Simulation summary

defect chalcopyrite CdIn2Te4 in I-4, neutral In-on-Cd antisite, 35-atom cell, from the pure elements / PBE+D3(BJ) (remark: doubtful) / defect formation enthalpy ΔH_f: 0.61 eV
AgLi3 in Fm-3m, neutral antisite Li on the Ag sublattice (LiAg), Ag-rich case, periodic cell with 32 atoms / optB88-vdW (remark: doubtful: it includes the strain energy of another functional's geometry) / defect formation enthalpy ΔH_f: 1.19 eV
CrCS in Pmn21, neutral C vacancy (VC), 24-atom supercell, elemental reference states / MACE-MPA-0 (machine-learned potential) (remark: doubtful: it relaxed to a cell whose proportions differ from the given one's by over 8%) / defect formation enthalpy ΔH_f: -1.00 eV
AlInGaPSb2 in P21, neutral Sb-on-P antisite, 24-atom cell, from the pure elements / r²SCAN / defect formation enthalpy ΔH_f: 0.51 eV
Re2C in P63/mmc, neutral C vacancy, 24-atom cell, C-rich / GGA-PBEsol / defect formation enthalpy ΔH_f: 1.81 eV
Al3In3P2Sb4 in P3m1, neutral In vacancy (VIn) (next to 3 P and 1 Sb), 36-atom supercell, elemental reference states / GGA-PBE (remark: doubtful) / defect formation enthalpy ΔH_f: 3.25 eV
NbSiP in P4/nmm, neutral Si vacancy (VSi), 24-atom supercell, elemental reference states / DFT-LDA (remark: doubtful: it includes the strain energy of another functional's geometry) / defect formation enthalpy ΔH_f: 1.94 eV
Mg4P2Se in P4/mmm, neutral P vacancy (VP), 28-atom supercell, elemental reference states / GGA-PBE / defect formation enthalpy ΔH_f: 0.14 eV
BaSrSb4O12 in P2/m, neutral O vacancy (site 3 of 4), 36-atom cell, from the pure elements / GGA-PBE (remark: doubtful) / defect formation enthalpy ΔH_f: 3.66 eV
Sc3LaN4 in Cmmm, neutral N vacancy (VN) (next to 2 La and 4 Sc), 32-atom supercell, elemental reference states / MACE-MPA-0+D3(BJ) (machine-learned potential) / defect formation enthalpy ΔH_f: 2.10 eV
HfTiPb2O6 in Pmm2, neutral interstitial O (O_{i}), 30-atom supercell, elemental reference states / revPBE (remark: doubtful: it includes the strain energy of another functional's geometry) / defect formation enthalpy ΔH_f: 1.35 eV
Ga2NAs in P-4m2, neutral Ga-on-As antisite, 32-atom cell, from the pure elements / PET-OMat-S+D3(BJ) (machine-learned potential) / defect formation enthalpy ΔH_f: 0.97 eV
CdPbSe2 in R-3m, neutral Pb vacancy (VPb), 28-atom supercell, elemental reference states / DFT-LDA (remark: doubtful: it includes the strain energy of another functional's geometry) / defect formation enthalpy ΔH_f: 2.12 eV
Co4ScYB4 in P4/mmm, neutral Sc vacancy (VSc), 40-atom supercell, elemental reference states / GGA-PBE / defect formation enthalpy ΔH_f: 4.52 eV
dhcp Al, neutral H at an interstitial site (H_{i}), 48-atom supercell, elemental reference states / r²SCAN / defect formation enthalpy ΔH_f: 0.80 eV
MoWTe4 in P-6m2, neutral W vacancy (VW), 24-atom supercell, elemental reference states / PET-OMat-S (machine-learned potential) (remark: doubtful: it includes the strain energy of another functional's geometry) / defect formation enthalpy ΔH_f: 2.04 eV
TaNbN2 in Pmm2, neutral Nb-on-Ta antisite (site 2 of 2), 24-atom cell, from the pure elements / GGA-PBEsol / defect formation enthalpy ΔH_f: -0.04 eV
Bi3Se4 in R-3m, neutral Se vacancy (6-fold site), 28-atom cell, Bi-rich / r2SCAN+D3(BJ) / defect formation enthalpy ΔH_f: -0.50 eV
MnCrO4 in Cmmm, neutral antisite Mn on the Cr sublattice (MnCr), 24-atom supercell, elemental reference states / GGA-PBE / defect formation enthalpy ΔH_f: 0.54 eV
TiBaO3 in Pm, neutral Ba vacancy (VBa), 30-atom supercell, elemental reference states / RPBE (remark: doubtful: it includes the strain energy of another functional's geometry) / defect formation enthalpy ΔH_f: 8.50 eV
GeSi11 in P3m1, neutral interstitial Ge (Ge_{i}), Si-rich case, periodic cell with 48 atoms / MACE-MPA-0 (machine-learned potential) / defect formation enthalpy ΔH_f: 2.99 eV
KIn2Ga2 in I4/mmm, neutral K-on-In antisite, 25-atom cell, from the pure elements / GGA-PBEsol / defect formation enthalpy ΔH_f: 1.18 eV
Cd3SSe2 in Cm, neutral Se vacancy (site 3 of 4), 36-atom cell, from the pure elements / GGA-PBEsol / defect formation enthalpy ΔH_f: 2.47 eV
MnP-type PdGe, neutral antisite Ge on the Pd sublattice (GePd), Ge-rich case, periodic cell with 32 atoms / GGA-PBEsol / defect formation enthalpy ΔH_f: 1.36 eV